{"formula": "LaGeTe", "sg": "Pnma", "xc": "PBE", "ΔE_f [eV atom⁻¹]": -1.02}
{"formula": "NaBa", "sg": "Cmcm", "xc": "PBE", "ΔE_f [eV atom⁻¹]": 0.02}
{"formula": "UNpSe5", "sg": "P42mc", "xc": "r2SCAN+rVV10", "ΔE_f [eV atom⁻¹]": -1.40}
{"formula": "La5Co19", "sg": "R-3m", "xc": "r2SCAN", "ΔE_f [eV atom⁻¹]": 0.06}
{"formula": "Th3Al2", "sg": "P4/mbm", "xc": "r2SCAN", "ΔE_f [eV atom⁻¹]": -0.25}
{"formula": "Na3NiSbO5", "sg": "C2/m", "xc": "r2SCAN", "ΔE_f [eV atom⁻¹]": -1.71}
{"formula": "Fe2HfBr10", "sg": "P2/c", "xc": "r2SCAN+rVV10", "ΔE_f [eV atom⁻¹]": -1.02}
{"formula": "η-AlF3", "xc": "r2SCAN", "ΔE_f [eV atom⁻¹]": -3.85, "experiment": "AlF3 (hexagonal, R-3c): formation enthalpy = -1510.4 kJ/mol (298 K)"}
{"formula": "VMnFeAl", "sg": "F-43m", "xc": "r2SCAN", "ΔE_f [eV atom⁻¹]": -0.25}
{"formula": "ReTcTe4", "sg": "P-1", "xc": "r2SCAN+rVV10", "ΔE_f [eV atom⁻¹]": -0.20}
{"formula": "Co8H", "sg": "P-3m1", "xc": "r2SCAN", "ΔE_f [eV atom⁻¹]": 0.03}
{"formula": "BaHSeI", "sg": "C2/m", "xc": "r2SCAN", "ΔE_f [eV atom⁻¹]": -1.38}
{"formula": "SiHClF2", "sg": "Cmc21", "xc": "optB86b-vdW", "ΔE_f [eV atom⁻¹]": -1.95}
{"formula": "Ba2NCl", "sg": "R-3m", "xc": "r2SCAN", "ΔE_f [eV atom⁻¹]": -1.59}
{"formula": "Mg3Sb2", "sg": "P-4m2", "xc": "r2SCAN", "ΔE_f [eV atom⁻¹]": -0.49, "experiment": "Mg3Sb2 (P-3m1): formation enthalpy = -68.1 kcal/mol"}
{"formula": "alpha-CaAlF5", "sg": "C2/c", "xc": "PBE", "ΔE_f [eV atom⁻¹]": -3.71}